According to RPBE, the (001) surface of LaMn2Ge2 [I4/mmm] (slab: large) has an E_ads(N) from RPBE of -0.43 eV.
According to DFT-r2SCAN, a Zr4NbC5(110) slab [I4/mmm, No. 139] has a γ_surf of 1.57 J/m^2.